When an O atom (bonded to 1 In, 1 Ga and 2 Zn; to 1 In, 1 Ga and 1 Zn without the defect; 2.92 Å from the defect) at an O vacancy holding one H (charge +1; as H on metal; the missing O was bonded to 1 In, 1 Ga and 2 Zn; nearest metals Zn at 1.7 Å, Zn at 1.8 Å, Ga at 2.1 Å, In at 3.0 Å and Zn at 3.2 Å) in amorphous InGaZnO₄ generated with a cooling rate of 3 K/ps is calculated with LAK on r²SCAN geometries (remark: such values missed their lab check; a learned potential made the glass; includes a lasting rearrangement of the glass), the quadrupole coupling C_Q of ¹⁷O is -2.12 MHz.